First-principles data

wurtzite GaN with Zn on 8.33% of the cation sites and Si on 8.33% of the cation sites ((0001) film at 0% biaxial strain, one quasi-random Ga40Zn4Si4N48 cell, single domain) was studied in DFT (r2SCAN) (remark: the same calculation in r2SCAN+rVV10 missed its lab check), where its d33,f along the film normal equals 1.72 pm/V. Within DFT (r2SCAN), polar orthorhombic (Pca21) Hf0.5Zr0.5O2 with Y on 6.25% of the cation sites and compensating vacancies on 1.56% of the O sites ((001) film at -1% biaxial strain, one quasi-random Hf15Zr15Y2O63 cell, single domain, axis 1 the long one and 3 along the polarization as counted from fluorite) (remark: not checked against measurements) is found to have a d33,f along the film normal of -2.45 pm/V. magnesium-doped Hf0.5Zr0.5O2 in the polar Pca2_1 phase, Mg on 3.12% of cation sites with compensating V_O on 1.56% of O sites (ε_biax = +1%, (111) film, one Zr16Hf15MgO63 SQS, monodomain, axes: 1 long, 3 along P (P = 0 in fluorite)) was studied in DFT (r2SCAN) (remark: not checked against measurements), where its d33,f along the film normal equals -1.51 pm/V. Within r²SCAN+rVV10, gallium-doped Hf0.5Zr0.5O2 in the polar Pca2_1 phase, Ga on 6.25% of cation sites with compensating V_O on 1.56% of O sites (ε_biax = +1%, (111) film, one Hf15Zr15Ga2O63 SQS, monodomain, axes: 1 long, 3 along P (P = 0 in fluorite)) (remark: not checked against measurements) is found to have a d33,f along the film normal of -1.84 pm/V. polar orthorhombic (Pca21) HfO2 with Ca on 3.12% of the cation sites and compensating vacancies on 1.56% of the O sites ((001) film at -2% biaxial strain, one quasi-random Hf31CaO63 cell, single domain, axis 1 the long one and 3 along the polarization as counted from fluorite) was studied in DFT (PBEsol) (remark: not checked against measurements), where its d33,f along the film normal equals -1.64 pm/V. Within DFT (r2SCAN), Ti-alloyed polar Pca2₁ ZrO2 with Ti on 6.25% of cation sites (ε_biax = +1%, (111) film, one Zr30Ti2O64 SQS, monodomain, axes: 1 long, 3 along P (P = 0 in fluorite)) (remark: not checked against measurements) is found to have a d33,f along the film normal of -2.14 pm/V. Within DFT (PBEsol), wurtzite AlN with B on 16.7% of the cation sites ((0001) film at -2% biaxial strain, one quasi-random Al40B8N48 cell, single domain) (remark: the same calculation in r2SCAN+rVV10 missed its lab check; linear only in small strains; functionals disagree widely) is found to have a d33,f along the film normal of 1.50 pm/V. Within hybrid DFT (HSE06), wurtzite BeO containing 41.7 at.% magnesium relative to total cations (unstressed single-domain crystal, disorder represented by a single Be28Mg20O48 quasirandom cell) (remark: not checked against measurements) is found to have an effective thin-film piezoelectric constant d33,f, clamped in plane, along c of 9.58 pm/V. gallium-doped Hf0.5Zr0.5O2 in the polar Pca2_1 phase, Ga on 12.5% of cation sites with compensating V_O on 3.12% of O sites (ε_biax = -2%, (001) film, one Hf14Zr14Ga4O62 SQS, monodomain, axes: 1 long, 3 along P (P = 0 in fluorite)) was studied in DFT-LDA (remark: not checked against measurements), where its d33,f along the film normal equals -4.05 pm/V. Within DFT-LDA, wurtzite GaN with Sc on 33.3% of the cation sites ((0001) film at +3% biaxial strain, one quasi-random Ga32Sc16N48 cell, single domain) (remark: the same calculation in r2SCAN+rVV10 missed its lab check) is found to have a d33,f along the film normal of 18.02 pm/V. Within DFT (r2SCAN), wurtzite Al0.75Sc0.25N with La on 16.7% of the cation sites ((0001) film at +2% biaxial strain, one quasi-random Al28Sc12La8N48 cell, single domain) (remark: the same calculation in r2SCAN+rVV10 missed its lab check) is found to have a d33,f along the film normal of 13.20 pm/V. wurtzite AlN containing 16.7 at.% gadolinium relative to total cations ((0001) growth plane, +3% biaxial strain, one quasi-random Al40Gd8N48 simulation cell, free of domain walls) was studied in DFT (PBEsol) (remark: the same calculation in r2SCAN+rVV10 missed its lab check), where its d33,f along the film normal equals 10.42 pm/V.